Computed values

With LC-ωPBE-D3(BJ)/SMD//B3LYP-D4, we obtain for aqueous Sn–O hydrolysis (cluster: Sn(OH)3-OSn(OH)3, model for: SnO2, reagent: H2O, assisting species: NH3) (3 more waters included explicitly, 1 mol dm⁻³ etchant, proceeds by hydrolysis) (remark: this method missed its lab check; includes the metal's uptake of water; the metal may hold too few waters; forms with a further bridge, which can be much lower, were left out) a G(reactant complex) − G(separated reactants) at 25 °C of -125.0 kJ/mol, a ΔG‡ (Sn–O cleavage, 25 °C, vs. separated reactants) of -77.1 kJ/mol and a G(product complex) − G(separated reactants) at 25 °C of -82.0 kJ/mol.
Calculations on the aqueous oxidation of the Ge-Ge bond of Ge(OH)3-GeH3 (a cluster model of germanium) by ClO⁻ (3 further explicit waters, etchant at 1 mol/L, one-step oxidation) with ωB97M-V/SMD//B3LYP-D4 (remark: this method missed its lab check) yield a G(reactant complex) − G(separated reactants) at 25 °C of 26.0 kJ/mol, a Gibbs energy of the transition state relative to the separated reactants (2 Ge-O bonds form, Ge-Ge breaks and O-Cl breaks, 25 °C) of 80.3 kJ/mol and a G(product complex) − G(separated reactants) at 25 °C of -333.4 kJ/mol.
With ωB97M-V/SMD//B3LYP-D4, we obtain for the aqueous reaction of water with the SiBN model cluster SiF3-NHBH2 that breaks the Si–N bond (associative mechanism, in pure water, 3 extra water molecules treated explicitly) (remark: this method missed its lab check) a G(reactant complex) − G(separated reactants) at 25 °C of 22.5 kJ/mol, a ΔG for forming the first intermediate, an adduct, from the separate reactants at 25 °C of 4.8 kJ/mol, a TS2 free energy vs. free reactants (3 H transfers, 25 °C) of 52.0 kJ/mol, a Gibbs free energy of the second intermediate (adduct) relative to the separated reactants at 25 °C of 14.8 kJ/mol and a G(product complex) − G(separated reactants) at 25 °C of -29.0 kJ/mol.
Calculations on the cleavage of the Si–N bond in the silicon nitride model cluster Si(OH)2F-NHSiH3 by aqueous OH⁻ in the presence of N(CH3)4⁺ (3 additional explicit water molecules, 1 M preassociated etchant, associative pathway) with ωB97M-V/C-PCM//B3LYP-D4 (remark: this method missed its lab check) yield a G(reactant complex) − G(separated reactants) at 25 °C of -37.2 kJ/mol, a free energy of TS1 with respect to the isolated reactants at 25 °C (Si–O formation with 2 H transfers) of 9.3 kJ/mol, a ΔG for forming the first intermediate, an adduct, from the separate reactants at 25 °C of -33.9 kJ/mol, a relative free energy of the second transition structure (H transfer) at 25 °C, with the sum of the isolated reactants set to zero of 2.6 kJ/mol, a Gibbs free energy of the second intermediate (adduct) relative to the separated reactants at 25 °C of -4.5 kJ/mol and a Gibbs energy ΔG at 25 °C of the third intermediate (an adduct) referenced to infinitely separated reactants of -4.5 kJ/mol.
Calculations on the aqueous oxidation of the Ge-H bond of GeH3-H by peracetic acid with HF (3 extra explicit H2O, preassociated etchant at 1 mol/L, concerted oxidation) with ωB97M-V/C-PCM//B3LYP-D4 (remark: this method missed its lab check) yield a G(reactant complex) − G(separated reactants) at 25 °C of 28.1 kJ/mol and a G(product complex) − G(separated reactants) at 25 °C of -353.2 kJ/mol.
With PBE0-D3(BJ)/SMD//B3LYP-D4, we obtain for HF(aq) with H3O⁺(aq) cleaving the Si-Si bond of Si(OH)2-Si on an edge of a ten-atom silicon cluster capped with H modelling a (100) surface (3 additional explicit water molecules, 1 M preassociated etchant, associative pathway) (remark: this method missed its lab check) a G(reactant complex) − G(separated reactants) at 25 °C of 18.9 kJ/mol, a free energy of TS1 with respect to the isolated reactants at 25 °C (Si–F formation with 2 H transfers) of 75.8 kJ/mol, a ΔG(separated reactants → intermediate adduct) at 25 °C of 66.2 kJ/mol, a G_rel of TS2 (Si–Si scission + 3 H transfers, 25 °C, zero at isolated reactants) of 87.5 kJ/mol and a G(product complex) − G(separated reactants) at 25 °C of -62.5 kJ/mol.
With ωB97M-V/C-PCM//B3LYP-D4, we obtain for the aqueous cleavage of the Si-O bond of Si(CH3)(OH)2-OSiH3 (a cluster model of a low-k organosilicate) by water (helped by acetic acid) (3 additional explicit water molecules, 1 M etchant, associative mechanism) (remark: this method missed its lab check) a G(reactant complex) − G(separated reactants) at 25 °C of 19.0 kJ/mol, a ΔG(separated reactants → intermediate adduct) at 25 °C of 71.5 kJ/mol, a Gibbs energy change from the separated reactants to transition state 2 (Si–O bond scission accompanied by 2 hydrogen transfers) at 25 °C of 96.8 kJ/mol and a G(product complex) − G(separated reactants) at 25 °C of 24.6 kJ/mol.
With ωB97M-V/C-PCM//B3LYP-D4, we obtain for the aqueous cleavage of the Ge-Si bond of Ge(OH)-Si at a corner of a ten-atom cage cut from silicon and capped with H, as on a (111) face, with Si elsewhere (a cluster model of SiGe) by HF2⁻ (reactants plus 3 explicit H2O, etchant conc. 1 M, direct non-adduct route) (remark: this method missed its lab check) a G(reactant complex) − G(separated reactants) at 25 °C of 25.1 kJ/mol, a Gibbs energy at 25 °C of the activated complex (formation of Ge–F, rupture of Ge–Si, 2 hydrogen transfers) taking the separated reactants as zero of 153.7 kJ/mol and a G(product complex) − G(separated reactants) at 25 °C of 29.9 kJ/mol.